- Sc8Ni2Zn [C2/m]: r²SCAN elastic constant (C11) 99.1 GPa, elastic constant (C12) 40.6 GPa, elastic constant (C13) 52.6 GPa, elastic constant (C22) 116 GPa, elastic constant (C23) 51.5 GPa, elastic constant (C33) 87.0 GPa
- Ag8ZnGa2 [C2/m]: r²SCAN elastic constant (C44) 45.8 GPa, elastic constant (C55) 14.6 GPa, elastic constant (C66) 42.5 GPa, elastic constant (C15) -11.5 GPa, elastic constant (C25) -1.5 GPa, elastic constant (C35) 10.2 GPa
- Ti4TaNb2 [#2]: r²SCAN elastic constant (C44) 40.2 GPa, elastic constant (C55) 32.4 GPa, elastic constant (C66) 45.7 GPa, elastic constant (C14) -0.7 GPa, elastic constant (C15) -2.3 GPa, elastic constant (C16) 2.4 GPa
- Mg2Ag4Au3 [#12]: r²SCAN elastic constant (C44) 56.4 GPa, elastic constant (C55) 31.0 GPa, elastic constant (C66) 46.5 GPa, elastic constant (C15) 10.3 GPa, elastic constant (C25) 3.0 GPa, elastic constant (C35) -11.3 GPa
- La4Ni3Ir [#25]: r²SCAN elastic constant (C11) 98.1 GPa, elastic constant (C12) 57.0 GPa, elastic constant (C13) 46.6 GPa, elastic constant (C22) 84.0 GPa, elastic constant (C23) 63.6 GPa, elastic constant (C33) 67.7 GPa
- Zr4InGeC2 [P-6m2]: r²SCAN elastic constant (C11) 264 GPa, elastic constant (C12) 77.1 GPa, elastic constant (C13) 77.4 GPa, elastic constant (C33) 249 GPa, elastic constant (C44) 90.1 GPa
- Ca10Bi3Sb3 [#189]: r²SCAN+rVV10 elastic constant (C11) 96.4 GPa, elastic constant (C12) 24.4 GPa, elastic constant (C13) 17.4 GPa, elastic constant (C33) 53.6 GPa, elastic constant (C44) 22.0 GPa
- C4H4Li2O6 [#14]: r²SCAN+rVV10 elastic constant (C46) 12.0 GPa
- Y2NS [R-3m]: r²SCAN elastic constant (C11) 232 GPa, elastic constant (C12) 69.7 GPa, elastic constant (C13) 77.1 GPa, elastic constant (C33) 218 GPa, elastic constant (C44) 99.2 GPa, elastic constant (C14) 18.6 GPa
- BaMgSn [#62]: r²SCAN elastic constant (C11) 73.7 GPa, elastic constant (C12) 17.4 GPa, elastic constant (C13) 20.6 GPa, elastic constant (C22) 70.5 GPa, elastic constant (C23) 28.7 GPa, elastic constant (C33) 40.2 GPa
- ZrPdZn [#63]: r²SCAN elastic constant (C44) 34.1 GPa, elastic constant (C55) 71.2 GPa, elastic constant (C66) 62.4 GPa
- filled skutterudite LaRu4P12: r²SCAN elastic constant (C11) 317 GPa, elastic constant (C12) 102 GPa, elastic constant (C44) 113 GPa
- FeNi5Al2 [#55]: r²SCAN elastic constant (C44) 133 GPa, elastic constant (C55) 137 GPa, elastic constant (C66) 48.1 GPa
- Sc2NiSi [#11]: r²SCAN elastic constant (C11) 185 GPa, elastic constant (C12) 72.5 GPa, elastic constant (C13) 51.0 GPa, elastic constant (C22) 181 GPa, elastic constant (C23) 90.5 GPa, elastic constant (C33) 131 GPa
- Sc3Pd4Ge2Si2 [#71]: r²SCAN elastic constant (C11) 219 GPa, elastic constant (C12) 91.1 GPa, elastic constant (C13) 93.6 GPa, elastic constant (C22) 269 GPa, elastic constant (C23) 82.3 GPa, elastic constant (C33) 249 GPa
- Hf2NbFe [#123]: r²SCAN elastic constant (C11) 243 GPa, elastic constant (C12) 87.0 GPa, elastic constant (C13) 102 GPa, elastic constant (C33) 188 GPa, elastic constant (C44) 69.1 GPa, elastic constant (C66) 34.0 GPa